Calculated properties

Calculations on N on As's site next to interstitial H in zinc-blende GaAs [F-43m] (net spin 0 μB at charge +1 and 1 μB at charge 0) with r²SCAN (remark: such values missed their lab check) yield a luminescence band width at 0 K for capture of a hole by the defect with charge 0 of 0.18 eV.
Calculations on a tungsten–hydrogen defect pair (W(Hf)–H(i)) in HfZrO4 [Pc, monoclinic] (net magnetization 1 μB (q = -2), 0 μB (q = -3), metastable geometry for q = -2) with DD-r2SCAN (remark: the host also self-traps holes; such values missed their lab check) yield a luminescence band width at 0 K for capture of a hole by the defect with charge -3 of 0.47 eV.
Calculations on Re on Al's site in wurtzite AlN [P63mc] (net spin 1 μB at charge -1 and 0 μB at charge -2, in a metastable form at charge -1) with r²SCAN (remark: a lower electronic state was found; such values missed their lab check) yield a luminescence band width at 0 K for capture of a hole by the defect with charge -2 of 0.46 eV.
Calculations on As on Si's site next to P on C's site in 4H-SiC [P63mc] (on the hexagonal site of C and the quasi-cubic site of Si, net spin 1 μB at charge +1 and 0 μB at charge 0) with DD-r2SCAN (remark: one charge is never the lowest (negative U); the same atoms are lower as another defect; such values missed their lab check) yield a luminescence band width at 0 K for capture of a hole by the defect with charge 0 of 0.42 eV.